Simulation summary

Crystal  Space group  Case  Method  Remark  Result
Ga3InAsSb3  Cm, #8  -  DFT (r2SCAN)  -  density of states within about 0.4 eV of the Fermi level 0.380 states/eV per atom
Sn3Ti5  P63/mcm, #193  Ta(Ti) (15-fold site), 1-in-20 replacement  DFT (LDA)  -  density of states within about 0.4 eV of the Fermi level 0.968 states/eV per atom
FePtCu2  I-4m2  Zn substituting for Pt, 1 in 8  r2SCAN+rVV10  -  density of states within about 0.4 eV of the Fermi level 0.560 states/eV per atom; spin polarisation near the Fermi level -53.75 %; net spin moment of the cell 28.11 μB; largest spin moment on one atom 3.333 μB
NiTe5  P2/m, #10  -  hybrid DFT (HSE06)  -  density of states within about 0.4 eV of the Fermi level 0.343 states/eV per atom
AuPd9Mg2  P4/mmm, #123  -  hybrid DFT (HSE06)  -  density of states within about 0.4 eV of the Fermi level 0.617 states/eV per atom
AlPtCaSr  R3m, #160  -  WC  -  density of states within about 0.4 eV of the Fermi level 0.752 states/eV per atom
Pt2MoW  P4/mmm, #123  Zn(Pt), 1-in-16 replacement  DFT (r2SCAN)  -  density of states within about 0.4 eV of the Fermi level 0.698 states/eV per atom
V4GaSiN2  P-6m2  In substituting for V (site 1 of 2), 1 in 16  DFT (PBEsol)  -  density of states within about 0.4 eV of the Fermi level 0.718 states/eV per atom
CuAg2Co5  P3m1, #156  Au(Ag) (next to 6 Ag and 6 Co), dopant: Au, 25%  DFT (PBEsol)  -  density of states within about 0.4 eV of the Fermi level 0.894 states/eV per atom; spin polarisation near the Fermi level -59.90 %; net spin moment of the cell 16.17 μB; largest spin moment on one atom 1.731 μB
Sn3Zr5C  P63/mcm, #193  -  HISS  -  density of states within about 0.4 eV of the Fermi level 0.433 states/eV per atom
InSnBi  F-43m  -  hybrid DFT (HSE06)  doubtful  density of states within about 0.4 eV of the Fermi level 0.212 states/eV per atom
Mg3La3PdAu2  P31m  -  hybrid DFT (HSE06)  -  density of states within about 0.4 eV of the Fermi level 0.723 states/eV per atom
Pd12WV2  I4/m, #87  -  DFT (PBEsol)  -  density of states within about 0.4 eV of the Fermi level 0.924 states/eV per atom; energy of mixing from VPd4 and WPd4 in the I4/m structure -0.376 meV/atom
WP2  Cmc21, #36  Zn(W), 1-in-12 replacement  vdW-DF-cx  -  density of states within about 0.4 eV of the Fermi level 0.228 states/eV per atom
MgRh2NiN  P4/mmm  -  r2SCAN+rVV10  -  density of states within about 0.4 eV of the Fermi level 0.686 states/eV per atom
Mo3TiGe7Si  Pm, #6  neutral Ti(Mo) (site 3 of 3), supercell of 24 atoms  DFT (r2SCAN)  -  density of states within about 0.4 eV of the Fermi level 0.435 states/eV per atom